First-principles data

S-site Cl in orthorhombic Cu₂AgPS₄ (Pmn2₁) (site 4b at 0.22 0.66 0.63) was studied in r2SCAN with HSE06 band edges, where its (+/0) charge transition level above the VBM equals 0.96 eV, its (+/0) charge transition level below the CBM equals 1.46 eV, its (0/-) charge transition level above the VBM equals 1.11 eV and its (0/-) charge transition level below the CBM equals 1.32 eV.
Within r2SCAN with HSE06 band edges, Ge on Zn's site in wurtzite ZnO (P63mc) (remark: further charges may be stable) is found to have a (2+/+) charge transition level above the VBM of 2.40 eV, a (2+/+) charge transition level below the CBM of 0.13 eV and a (+/0) charge transition level below the CBM of 0.03 eV.
Li on Mg's site in MgTeO4 (P2/c) was studied in r2SCAN with HSE06 band edges (remark: further charges may be stable), where its (0/-) charge transition level above the VBM equals 1.35 eV and its (0/-) charge transition level below the CBM equals 2.26 eV.
A complex of Cu in an interstitial position and O-site C in alpha-Al₂O₃ was studied in PBE0 (remark: C_O–Cu_i(+5) can rearrange into a lower defect; C_O–Cu_i(+5) may not be converged; C_O–Cu_i(+4) may not be converged; the host may rearrange around C_O–Cu_i(+5); a level of C_O–Cu_i may be missing), where its (5+/4+) charge transition level above the VBM equals 1.53 eV.
F on Se's site in Bi2Se3 (C2/m) (site 4i at 0.43 0 0.14) was studied in DFT-HSE06, where its (+/0) charge transition level above the VBM equals 0.84 eV and its (+/0) charge transition level below the CBM equals 0.00 eV.
Within r2SCAN with HSE06 band edges, Hf-site Mg in monoclinic HfO₂ (P2₁/c) (remark: further charges may be stable) is found to have a (-/2-) charge transition level above the VBM of 1.31 eV and a (-/2-) charge transition level below the CBM of 4.37 eV.
Al-site Si in orthorhombic Al₂SrS₄ (Fddd) (site 32h at 0.12 0.26 0.75) was studied in r2SCAN with HSE06 band edges (remark: further charges may be stable), where its (+/-) charge transition level above the VBM equals 3.53 eV, its (+/-) charge transition level below the CBM equals 1.28 eV, its (-/3-) charge transition level above the VBM equals 4.75 eV and its (-/3-) charge transition level below the CBM equals 0.06 eV.
Within DD-RSH-CAM, a missing N atom in triclinic C₉H₁₀N₄S₂ (P1̄) (site 2i at 0.39 0.29 0.87) is found to have a (+/0) charge transition level above the VBM of 1.72 eV, a (+/0) charge transition level below the CBM of 4.17 eV, a (0/-) charge transition level above the VBM of 2.40 eV and a (0/-) charge transition level below the CBM of 3.49 eV.